First-principles data

Q: What does r2SCAN+rVV10 give for the reaction N-AlMeCl* + N2H4 → N-AlCl(NHNH2)* + CH4 (co-reactant's ligand exchange; following N-H* + AlMe2Cl → N-AlMeCl* + CH4; the grafted Al is bonded to one N and two NH2 of the surface) on β-Si3N4(0001) with 6.0 NH2 and 6.0 NH per nm² (1.50 nm² cell)?
A: The highest occupied level of the slab (after the step, with any gaseous product gone, relative to vacuum) is -4.56 eV, the lowest unoccupied level of the slab (after the step, with any gaseous product gone, relative to vacuum) is -0.73 eV and the change in the cell's outward dipole (after the step, with any gaseous product gone, from the surface before the step) is 0.23 e Å.

Task: estimate the r2SCAN ΔSCF result for Tc on Si's site in 4H-SiC (space group P63mc) (4H polytype, charge -1, on the Si site with 4 C at 1.89 to 1.90 Å, atom: Si with 4 C at 1.83 to 1.90 Å, 3.1 Å from the defect) (remark: such values missed their lab check; the frozen core may make Si's shifts 10 to 20% too large).
Answer: core-level Si 2p binding-energy shift (relative to the same site in the perfect crystal) -0.60 eV, core-level Si 2p binding-energy shift (relative to the mean over Si's sites in the perfect crystal) -0.62 eV, initial-state part of the Si 2p shift (relative to the same site in the perfect crystal) -0.51 eV and final-state (screening) part of the Si 2p shift (relative to the same site in the perfect crystal) -0.09 eV

Q: What does rev-vdW-DF2 give for the band of the C-C stretch of CH3 bonded to C (mixed with the Si-O stretch of O bonded to C and Si; O-C stretch of CH2 bonded to C and O; one mode per cell) at the reacting site after the step O-H* + SiMe3(OEt) → O-SiMe2(OEt)* + CH4 on α-cristobalite SiO2(101) with a single-silanol density of 4.9 nm⁻² (slab model with a cell area of 1.6 nm²) (remark: not checked against measurements; the product may have lower forms)?
A: The infrared intensity (per cell, field normal to the surface) is 29 km/mol.

Q: What does PBEsol on r2SCAN geometries give for lanthanum interstitial in amorphous GeO2 (in charge state +3, EF = (E_VBM + E_CBM)/2, averaged over the most favourable site per cell) (remark: not checked against measurements; a learned potential made the glass)?
A: The solution energy (against bulk La) is -5.32 eV and the solution energy (against a free La atom) is -10.06 eV.

Q: What does ωB97M-V/SMD//B3LYP-D4 give for aqueous-phase SiH2(NH2)-H (starting structure, before any attack on the bond at the dash)?
A: The Si-H Wiberg bond order (bond to the leaving group) is 0.93, the intrinsic atomic orbital charge on the central Si is 0.96 e, the intrinsic atomic orbital charge on the leaving H is -0.17 e, the HOMO energy is -9.718 eV and the LUMO energy (may be a diffuse state) is 1.285 eV.

Task: estimate the rev-vdW-DF2//r2SCAN+rVV10 result for the reaction RuCp2 → C10H9Ru* + H* (dissociative adsorption) on bare Ir(111) (1.02 nm² cell) (remark: not checked against measurements).
Answer: adsorption energy before reaction (negative if bound) -0.70 eV, reaction energy (from the separated reactants to the product) -1.17 eV and reaction energy (from the separated reactants to the product, at the best site found) -1.19 eV

Task: estimate the r2SCAN-D4/SMD//B3LYP-D4 result for Sn-N scission by HCl at an oxidized Sn nitride surface (aqueous, cluster model SnF3-NHSn(OH)3) (pathway with the new ligand coordinating to the metal first, 3 additional explicit waters, preformed etchant complex at 1 mol/L) (remark: this method missed its lab check; the change with temperature is unreliable; rough, as its top isn't a saddle; the metal has fewer neighbors than in many solids, so may react far more easily than its film; the metal may hold too few waters; ωB97M-V's barriers on metals are below measured ones; forms with a further bridge, which can be much lower, were left out).
Answer: log10 of the Eyring rate per bond in s⁻¹ (80 °C, 1 mol/L of preassociated etchant) -1.8

Q: What does r2SCAN+rVV10 give for the reaction O-H* + Ti(OiPr)4 → O-Ti(OiPr)3* + iPrOH (first ligand exchange) on hydroxylated wurtzite ZnO(0001) (5.6 bridging OH nm⁻²) (1.08 nm² simulation cell) (remark: crowded by its periodic images; the polar slab has an unscreened field)?
A: The zero-point correction to the activation barrier (from the adsorbed state) is -0.08 eV and the zero-point correction to the transition-state energy (relative to the separated reactants) is -0.07 eV.